Simulation summary

Formula	Space group	Case	Method	Surface energy [J/m2]
NaSrAs	P4/nmm	(110) surface	r2SCAN	0.57
AlNi3Si2	P6/mmm	(21-32) face, spin polarization neglected	r2SCAN	2.06
Li2BeO2	Ibam	(121) surface	r2SCAN	0.74
Mg2BO4H	Pnma	(031) face	r²SCAN+rVV10	0.93
Be2As2O7	P-1	(010) surface	r2SCAN	0.55
Mn3Ir4Ge	P-6m2	(0001) surface	r2SCAN	2.03
Ti2BC	Pmma	(001) surface	r2SCAN	2.05
Au2Cu2Mn4N	I4/mmm	(101) face	r2SCAN	1.41
Cr5La5O14	C2/c	(11-4) face	r²SCAN+U	1.38
CuNiNb6	Pm-3	(110) face	r2SCAN	2.53
BiIn2BaSb	P2/m	(111) face	r²SCAN+rVV10	0.44
Mn4ZnO5	I-4	(132) face	r²SCAN+U	1.11
barium tetrafluoroborate (Ba(BF4)2)	Fddd	(100) face	r2SCAN	0.33
RhV4	C2/m	(20-1) face	r2SCAN	3.11
CrV3Zr4As4	Pm	(201) face	r2SCAN	1.95
GaBiCl6	Cm	(010) face	r²SCAN+rVV10	0.09
Pd3CoS	R-3c	(10-11) face	PBEsol	1.21
SnPO3Cl3	C2/m	(20-1) face	r2SCAN	0.10
HBO2	P212121	(001) surface	r2SCAN	0.35
silver thiogallate (AgGaS2)	P2/m	(011) face	r2SCAN	0.31
MoCo3N4	R3m	(0001) face	r2SCAN	1.62
Cr6Ti3Zr3Ge5Si	P-62m	(21-30) face	r2SCAN	2.19
Sn2Al3Nb15	R-3	(01-15) face	r2SCAN	2.12
m-Ni4B3	-	(110) face, spin polarization neglected	r2SCAN	2.21